Calculated properties

β-silicon nitride, complex formed by substitutional C on the N site and a N-site vacancy, on N bonded to 3 Si at 1.74 Å on average and N bonded to 3 Si at 1.74 Å on average, magnetization 1 μB per cell at charge -1 and 0 μB per cell at charge -2, not the lowest-energy form at charge -1 / DD-r²SCAN (remark: the pair isn't bound at some charges; such values missed their lab check) / relaxation energy (charge -1, from the geometry of charge -2): 1.02 eV / Huang Rhys factor (charge -1, from the geometry of charge -2): 22 / effective phonon energy (charge -1, along the -1/-2 configuration coordinate): 40 meV / relaxation energy (charge -2, from the geometry of charge -1): 1.05 eV / Huang Rhys factor (charge -2, from the geometry of charge -1): 20 / effective phonon energy (charge -2, along the -1/-2 configuration coordinate): 47 meV
in-diffusion of P at Si/Ti-terminated C54-TiSi₂(131), axes a < b < c, 1.4 P atoms/nm², from its most stable site up to 2.15 Å deep to that 2.15 to 4.3 Å deep / BEEF-vdW on rescaled rev-vdW-DF2 geometries (remark: not checked against measurements; a host atom moved far off its site; metastable, as a structure with a displaced host atom lies over 1 eV lower; the saddle leads to a state with a displaced host atom; not the effective barrier, as the route passes a lower minimum that would trap the atom) / energy of the saddle point relative to the starting site (without zero-point energy): 0.49 eV
a-InGaZnO (In:Ga:Zn = 10:1:1), O atom (bonded to 3 In and 1 Zn; 3.96 Å from the defect) at interstitial H (charge -1; as H on metal; nearest metals In at 1.8 Å, Zn at 2.7 Å, In at 2.9 Å, In at 3.3 Å and Ga at 3.3 Å) / r²SCAN (remark: not checked against measurements; a learned potential made the glass; the structure isn't a minimum in HSE06; usually not the lowest form at this charge; without the cell's charged background, about 0.2 eV higher per unit of positive charge; with the core hole its sign may differ) / initial-state O 1s binding-energy shift (relative to its element's mean in the defect-free film): 0.56 eV / initial-state O 1s binding-energy shift (relative to the same atom without the defect): -0.23 eV
the gas-phase protolysis Ta(CH3)2Cl2I + HI → Ta(CH3)Cl2I2 + CH4 / PBE0-D3(BJ)//ωB97X-D3(BJ) (remark: the same calculation in ωB97M-V missed its lab check on activation energies) / activation enthalpy at 298 K (from separated reactants, singlet path): 24.0 kJ/mol
amorphous Ga-Zn mixed oxide with a molar Ga-to-Zn ratio of 1:5, Zn atom (bonded to 4 O; 2.66 Å from the defect) at interstitial H (charge -1; as H on metal; nearest metals Zn at 1.6 Å, Zn at 1.7 Å, Zn at 2.7 Å, Zn at 2.9 Å and Zn at 3.0 Å) / HSE06 on r²SCAN geometries (remark: such values missed their lab check; a learned potential made the glass; usually not the lowest form at this charge; includes a lasting rearrangement of the glass; the sign means little, as η is near 1) / quadrupole coupling C_Q of ⁶⁷Zn: -26.5 MHz
zinc-blende Si₀.₅Ge₀.₅, complex formed by substitutional B on the Si site and an O interstitial, an ordered alloy, charge -1, C1 but nearly Cs symmetry, local vibrational mode: the highest of 6, mainly a stretch of Si-O / HSE06 at r²SCAN's lattice (remark: the structure may be metastable in r2SCAN) / harmonic wavenumber (64-site cell, one k-point): 1052 cm-1
aqueous species Pb(SO₄)₂(H₂O)₃²⁻, roughly square pyramidal, singlet, ligand bound by 2 sulfuryl O; ligand, in any protonation state: sulfate / ωB97M-V/SMD//B3LYP-D4 with no outer waters / lowest Wiberg bond order from Pb to the ligand's sulfuryl O: 0.28 / highest Wiberg bond order from Pb to the ligand's sulfuryl O: 0.29 / lowest Wiberg bond order from Pb to water: 0.19 / highest Wiberg bond order from Pb to water: 0.30
beryllium-doped Hf₀.₅Zr₀.₅O₂, antipolar orthorhombic phase (Pbca), 3.12% of cation sites doped, 1.56% of oxygen sites vacant as compensation, film constrained in plane to the (001) net of the polar phase, biaxially strained by -2%, own lowest-energy orientation, alloy modeled by one Zr₁₆Hf₁₅BeO₆₃ SQS / r²SCAN (remark: not checked against measurements) / energy relative to the polar Pca21 film: -33.6 meV per formula unit
MoC [P-6m2], Os migration by the interstitial mechanism / RPBE on r²SCAN geometries (remark: not checked against measurements) / migration barrier (within the (001) plane): 1.49 eV / upper bound on the migration barrier (in all three dimensions): 3.35 eV / solution energy at the highest saddle (against bulk Os): 10.83 eV / energy of the true interstitial above the lowest form, where it takes a host atom's site: 0.15 eV / migration barrier as a true interstitial, never resting on a host atom's site: 1.71 eV
hexagonal La2O3 [P-3m1], C on O's site, net spin 1 μB at charge +3 and 2 μB at charge +2, in a metastable form at charge +3 / DD-r²SCAN (remark: one charge is never the lowest (negative U); the host also self-traps holes; such values missed their lab check) / emission width at 0 K (hole capture at charge +2): 0.49 eV
Ga vacancy-H complex in the near-interface region of Si₃N₄ on polar faces of Al₀.₂₅Ga₀.₇₅N, depth 3.2 Å in Al₀.₂₅Ga₀.₇₅N from interface 1 between metal-polar (0001) Al₀.₂₅Ga₀.₇₅N and Si₃N₄ / r²SCAN (remark: one site in one model; the defect moves or rebonds away from this site; includes a wider rearrangement of the stack; a broken-symmetry spin state; the same calculation in HSE06 missed its lab check) / transition level above valence band of Al0.25Ga0.75N (+4/+1): 0.48 eV
hafnon (hafnium orthosilicate), substitutional N on the O site, net magnetization 1 μB (q = 0), 0 μB (q = -1) / HISS (remark: this method missed its lab check) / transition level above valence band (0/-1): 3.36 eV / transition level below conduction band (0/-1): 4.85 eV
amorphous In-Zn oxide (In:Zn = 1:3), O atom (bonded to 1 In and 3 Zn; 3.18 Å from the defect) at interstitial H (charge -1; as H on metal; nearest metals Zn at 1.7 Å, In at 1.9 Å, Zn at 2.2 Å, In at 2.5 Å and Zn at 2.9 Å) / r²SCAN (remark: not checked against measurements; a learned potential made the glass; usually not the lowest form at this charge; without the cell's charged background, about 0.2 eV higher per unit of positive charge; with the core hole its sign may differ) / initial-state O 1s binding-energy shift (relative to its element's mean in the defect-free film): -0.01 eV / initial-state O 1s binding-energy shift (relative to the same atom without the defect): -0.05 eV
Ir (iridium) [Fm3̄m], randomly distributed substitutional Nb on Ir sites, mean over directions with stationary atoms, 2.9 defects for every 100 sites of the host lattice / LDA + Kubo-Greenwood on PBEsol geometries (remark: spin-orbit coupling, which is left out, would probably raise it) / residual resistivity: 7.3 μΩ cm / residual resistivity per defect concentration: 2.5 μΩ cm per % of sites
(1̄11)-oriented monoclinic HfO₂ with a hydroxylated surface holding 2.3 terminal OH, 2.3 bridged OH and 2.3 H₂O per square nanometre, surface O atom (bonded to H and Hf, and to Hf of the adsorbate; accepting an H bond from O; 0.3 Å below the adsorbate-free surface's top heavy atom) beside intact adsorbed Hf(NMe2)4, adsorbate coverage of 0.76 per nm² / r²SCAN+rVV10 (remark: at best metastable, as a reacted form is lower; a bond of the surface opens) / bond length O-H: 0.97 Å / bond length O-Hf: 2.17 Å / bond length O-Hf (to the adsorbate): 2.34 Å / hydrogen-bond length from H to its acceptor (accepted from O): 1.72 Å
alpha-Al2O3 [R-3c], Hf on Al's site next to interstitial O, charge 0, spin 1/2, about C1 symmetry, nucleus: Hf with 7 O at 2.00 to 2.21 Å, part of the defect, 3.8 Å from the atom with the most spin / DD-PBE0 on HSE06 geometries (remark: this charge is never the stable one) / net spin on the atom (in its Voronoi cell): 0.016 electrons